* UCd<sub>2</sub>O<sub>5</sub> (space group #15): r2SCAN Cd 4d orbital occupancy per atom 9.9, occupied Cd 4d band center relative to the valence band maximum -6.43 eV, U 6d orbital occupancy per atom 1.7, occupied U 6d band center relative to the valence band maximum -3.21 eV, U 5f orbital occupancy per atom 2.5, occupied U 5f band center relative to the valence band maximum -1.72 eV
* CeTe2Br2 (space group C2/m): r2SCAN+rVV10 shifted to the HSE06 gap refractive index extrapolated to infinite wavelength 3.58, high-frequency dielectric constant 12.8, refractive index at a wavelength of 589 nm 2.42, birefringence Δn at long wavelengths 1.346, refractive-index anisotropy at 589 nm 2.300, threshold energy for direct absorption of 1 per micrometer 0.55 eV